| crystal | space group | system | functional | result |
|---|---|---|---|---|
| AgZn₂GaO₄ | I4̄2m | - | r²SCAN | theoretical density 6.12 g/cc; E_compound − E_competing phases 81 meV per atom; atomization energy per atom 3.92 eV/atom |
| Sr2HfTiO6 | P21/c | neutral O vacancy | r2SCAN with the RPA's correction | RPA-corrected oxygen vacancy formation energy 6.87 eV |